Computed values

Ru (space group Fm-3m), in uniaxial strain normal to (100), lateral lattice held / GGA-PBEsol / true stress at 1.2% elongation: 5.93 GPa / true stress at 3% elongation: 14.1 GPa / true stress at 6% elongation: 26.1 GPa
As1 In1 (space group F-43m, cubic), under uniaxial tension along [221], all other stress components relaxed / r²SCAN / true stress at 1% elongation: 0.85 GPa / true stress at 2.5% elongation: 2.09 GPa / true stress at 5% elongation: 4.00 GPa / true stress at 7.5% elongation: 5.72 GPa / true stress at 10% elongation: 7.15 GPa / true stress at 12.5% elongation: 8.33 GPa
Al1 Ti1 (space group P4/mmm, tetragonal), L1_0 structure, uniaxial strain normal to (110), lateral lattice fixed / GGA-PBEsol (remark: past the first instability in r2SCAN) / true stress at 30% elongation: 20.2 GPa / true stress at 33% elongation: 20.1 GPa / true stress at 36% elongation: 20.1 GPa / true stress at 39% elongation: 20.0 GPa / true stress at 42% elongation: 20.0 GPa / true stress at 45% elongation: 19.9 GPa
Ru1 Si1 (space group Pm-3m, cubic), under uniaxial tension along [221], all other stress components relaxed / GGA-PBEsol / true stress at 1% elongation: 2.22 GPa / true stress at 2.5% elongation: 5.69 GPa / true stress at 5% elongation: 10.9 GPa
Al2 Cu1 (space group I4/mcm, tetragonal), C16, tension ∥ [001], all other σ_ij = 0 / GGA-PBEsol (remark: the structure may change to another form before the highest stress) / true stress at 12.5% elongation: 7.74 GPa
Nb1 Si2 (space group P6222, hexagonal), C40, tension ∥ [0001], all other σ_ij = 0 / RPBE / true stress at 1% elongation: 3.76 GPa / true stress at 2.5% elongation: 8.81 GPa / true stress at 5% elongation: 15.9 GPa / true stress at 7.5% elongation: 21.2 GPa / true stress at 10% elongation: 25.4 GPa / true stress at 12.5% elongation: 29.0 GPa
Mo (space group Im-3m, cubic), ordered alloy with Zr on 1 of 16 Mo sites, Mo15Zr (Pm-3m), neutral cell, [100] uniaxial tension with lateral and shear stresses relaxed / GGA-PBEsol / true stress at 1% elongation: 3.60 GPa / true stress at 2.5% elongation: 8.65 GPa / true stress at 5% elongation: 16.2 GPa / true stress at 7.5% elongation: 22.4 GPa / true stress at 10% elongation: 26.6 GPa / true stress at 11.2% elongation: 27.5 GPa
W (space group Im-3m, cubic), ordered alloy with Si on 1 of 16 W sites, W15Si (Pm-3m), neutral cell, [100] uniaxial tension with lateral and shear stresses relaxed / r²SCAN / true stress at 1% elongation: 3.82 GPa / true stress at 2.5% elongation: 9.08 GPa / true stress at 5% elongation: 16.5 GPa / true stress at 7.5% elongation: 21.9 GPa / true stress at 10% elongation: 24.7 GPa / true stress at 12.5% elongation: 26.3 GPa